With r²SCAN+rVV10, we obtain for the (22-1) surface of BaAs3 (C2/m) a work function of 2.36 eV.
Calculations on a (112) slab of zirconium cobalt silicide (Zr₂CoSi₂) (C2/m) with r²SCAN+rVV10 yield a work function of 4.22 eV.
Calculations on a (112̄2) slab of Sc-Ir compound Sc₅Ir₃ (P6₃/mcm) with r2SCAN meta-GGA yield a work function of 3.46 eV.
Calculations on the (112) surface of TaNb2B4 (Immm) with DFT (PBEsol) yield a work function of 4.40 eV.